Simulation summary

compound  space group  theory  states at Fermi level [per eV per atom]
NiCd₂  Cmcm, No. 63  DFT-r2SCAN  0.387